r2SCAN meta-GGA gives a Se-for-O substitution in indium gallium zinc oxide InGaZnO4 (space group P2/m) (ordered-cation model, O site with local environment Ga×1, In×3, mean 2.15 Å, N↑ − N↓ equivalent to 0 μB at q = +4 and 1 μB at q = +3) (remark: it has rearranged away from the named sites; one charge is never the lowest (negative U); an unsure charge correction; such values missed their lab check) an effective mode energy in charge state +4, one-dimensional +4/+3 configuration coordinate of 31 meV and an effective mode energy in charge state +3, one-dimensional +4/+3 configuration coordinate of 16 meV.
DD-r2SCAN gives a native N interstitial in beta-Si3N4 (N↑ − N↓ equivalent to 1 μB at q = +2 and 0 μB at q = +1) (remark: such values missed their lab check) an effective mode energy in charge state +2, one-dimensional +2/+1 configuration coordinate of 41 meV, a lattice relaxation energy in charge state +1, starting from the relaxed structure of charge state +2 of 1.32 eV, a Huang–Rhys S of the final charge state +1 after a vertical transition at the geometry of charge state +2 of 21, an effective mode energy in charge state +1, one-dimensional +2/+1 configuration coordinate of 57 meV and an emission FWHM at 0 K for electron capture in charge state +2 of 0.46 eV.
HISS gives a Li-for-Hf substitution in monoclinic HfO2 (space group P2_1/c) (N↑ − N↓ equivalent to 2 μB at q = +1 and 1 μB at q = 0) (remark: the same atoms are lower as another defect; such values missed their lab check) an effective mode energy in charge state +1, one-dimensional +1/0 configuration coordinate of 34 meV, a lattice relaxation energy in charge state 0, starting from the relaxed structure of charge state +1 of 1.69 eV, a Huang–Rhys S of the final charge state 0 after a vertical transition at the geometry of charge state +1 of 38, an effective mode energy in charge state 0, one-dimensional +1/0 configuration coordinate of 41 meV and an emission FWHM at 0 K for electron capture in charge state +1 of 0.62 eV.
DD-r2SCAN gives a Zn–B defect pair (Zn(Si)–B(Si)) in diamond cubic Si (space group Fd-3m) (N↑ − N↓ equivalent to 1 μB at q = 0 and 0 μB at q = -1) (remark: the spin is unsure; such values missed their lab check) an effective mode energy in charge state 0, one-dimensional 0/-1 configuration coordinate of 23 meV, a lattice relaxation energy in charge state -1, starting from the relaxed structure of charge state 0 of 0.12 eV, a Huang–Rhys S of the final charge state -1 after a vertical transition at the geometry of charge state 0 of 4.4, an effective mode energy in charge state -1, one-dimensional 0/-1 configuration coordinate of 27 meV and an emission FWHM at 0 K for electron capture in charge state 0 of 0.14 eV.
r2SCAN meta-GGA predicts that a vacancy–Cd defect pair (V(N)–Cd(Ga)) in wurtzite GaN (N↑ − N↓ equivalent to 1 μB at q = +1 and 0 μB at q = 0) (remark: one charge is never the lowest (negative U); such values missed their lab check) has an effective mode energy in charge state +1, one-dimensional +1/0 configuration coordinate of 19 meV, a lattice relaxation energy in charge state 0, starting from the relaxed structure of charge state +1 of 0.72 eV, a Huang–Rhys S of the final charge state 0 after a vertical transition at the geometry of charge state +1 of 26, an effective mode energy in charge state 0, one-dimensional +1/0 configuration coordinate of 24 meV and an emission FWHM at 0 K for electron capture in charge state +1 of 0.39 eV.
HSE06 hybrid DFT predicts that a Ca-for-Al substitution in alpha-Al2O3 (N↑ − N↓ equivalent to 2 μB at q = +1 and 1 μB at q = 0) (remark: such values missed their lab check) has an effective mode energy in charge state +1, one-dimensional +1/0 configuration coordinate of 54 meV, a lattice relaxation energy in charge state 0, starting from the relaxed structure of charge state +1 of 1.53 eV, a Huang–Rhys S of the final charge state 0 after a vertical transition at the geometry of charge state +1 of 21 and an effective mode energy in charge state 0, one-dimensional +1/0 configuration coordinate of 65 meV.
r2SCAN meta-GGA predicts that a vacancy of O next to a vacancy of Si in alpha-quartz SiO2 (space group P3221) (net spin 1 μB at charge +1 and 0 μB at charge 0) (remark: one charge is never the lowest (negative U); such values missed their lab check) has an effective mode energy in charge state +1, one-dimensional +1/0 configuration coordinate of 31 meV, a lattice relaxation energy in charge state 0, starting from the relaxed structure of charge state +1 of 1.88 eV, a Huang–Rhys S of the final charge state 0 after a vertical transition at the geometry of charge state +1 of 44, an effective mode energy in charge state 0, one-dimensional +1/0 configuration coordinate of 38 meV and an emission FWHM at 0 K for electron capture in charge state +1 of 0.76 eV.
DD-r2SCAN predicts that a vacancy of Ga in zinc-blende GaAs (space group F-43m) (net spin 2 μB at charge -1 and 1 μB at charge -2) (remark: such values missed their lab check) has an effective mode energy in charge state -1, one-dimensional -1/-2 configuration coordinate of 9 meV, a lattice relaxation energy in charge state -2, starting from the relaxed structure of charge state -1 of 0.17 eV, a Huang–Rhys S of the final charge state -2 after a vertical transition at the geometry of charge state -1 of 13, an effective mode energy in charge state -2, one-dimensional -1/-2 configuration coordinate of 13 meV and an emission FWHM at 0 K for electron capture in charge state -1 of 0.12 eV.
r2SCAN meta-GGA gives a vacancy of La in hexagonal La2O3 (space group P-3m1) (net spin 0 μB at charge -1 and 1 μB at charge -2, in a metastable form at charge -2) (remark: one charge is never the lowest (negative U); one vibration describes it poorly; such values missed their lab check) an effective mode energy in charge state -1, one-dimensional -1/-2 configuration coordinate of 58 meV, a Huang–Rhys S of the final charge state -2 after a vertical transition at the geometry of charge state -1 of 150 and an effective mode energy in charge state -2, one-dimensional -1/-2 configuration coordinate of 21 meV.
r2SCAN meta-GGA predicts that Al on Zr's site in monoclinic ZrO2 (space group P21/c) (net spin 2 μB at charge +1 and 1 μB at charge 0) (remark: the same atoms are lower as another defect; such values missed their lab check) has an effective mode energy in charge state +1, one-dimensional +1/0 configuration coordinate of 30 meV, a lattice relaxation energy in charge state 0, starting from the relaxed structure of charge state +1 of 0.77 eV, a Huang–Rhys S of the final charge state 0 after a vertical transition at the geometry of charge state +1 of 16, an effective mode energy in charge state 0, one-dimensional +1/0 configuration coordinate of 38 meV and an emission FWHM at 0 K for electron capture in charge state +1 of 0.45 eV.
r2SCAN meta-GGA gives Be on Si's site in 4H-SiC (space group P63mc) (on the hexagonal site of Si, net spin 1 μB at charge -1 and 0 μB at charge -2) (remark: such values missed their lab check) an effective mode energy in charge state -1, one-dimensional -1/-2 configuration coordinate of 50 meV, a lattice relaxation energy in charge state -2, starting from the relaxed structure of charge state -1 of 0.63 eV, a Huang–Rhys S of the final charge state -2 after a vertical transition at the geometry of charge state -1 of 8.0, an effective mode energy in charge state -2, one-dimensional -1/-2 configuration coordinate of 74 meV and an emission FWHM at 0 K for electron capture in charge state -1 of 0.52 eV.
DD-r2SCAN gives Ga on P's site in zinc-blende InP (space group F-43m) (net spin 2 μB at charge +2 and 3 μB at charge +1) (remark: one charge is never the lowest (negative U); the same atoms are lower as another defect; the spin is unsure; such values missed their lab check) an effective mode energy in charge state +2, one-dimensional +2/+1 configuration coordinate of 8 meV, a lattice relaxation energy in charge state +1, starting from the relaxed structure of charge state +2 of 0.60 eV, a Huang–Rhys S of the final charge state +1 after a vertical transition at the geometry of charge state +2 of 33, an effective mode energy in charge state +1, one-dimensional +2/+1 configuration coordinate of 17 meV and an emission FWHM at 0 K for electron capture in charge state +2 of 0.24 eV.
r2SCAN meta-GGA gives a Cr-for-In substitution in bixbyite In2O3 (In site type: 6 × O at mean 2.19 Å, spin polarization 1 μB at q = +2 and 2 μB at q = +1) (remark: such values missed their lab check) an effective mode energy in charge state +2, one-dimensional +2/+1 configuration coordinate of 35 meV, a lattice relaxation energy in charge state +1, starting from the relaxed structure of charge state +2 of 1.01 eV, a Huang–Rhys S of the final charge state +1 after a vertical transition at the geometry of charge state +2 of 26 and an effective mode energy in charge state +1, one-dimensional +2/+1 configuration coordinate of 34 meV.
r2SCAN meta-GGA gives the Hf vacancy in hafnon (HfSiO4) (N↑ − N↓ equivalent to 1 μB at q = +1 and 0 μB at q = 0) (remark: such values missed their lab check) an effective mode energy in charge state +1, one-dimensional +1/0 configuration coordinate of 27 meV, a lattice relaxation energy in charge state 0, starting from the relaxed structure of charge state +1 of 1.18 eV, a Huang–Rhys S of the final charge state 0 after a vertical transition at the geometry of charge state +1 of 25, an effective mode energy in charge state 0, one-dimensional +1/0 configuration coordinate of 40 meV and an emission FWHM at 0 K for electron capture in charge state +1 of 0.62 eV.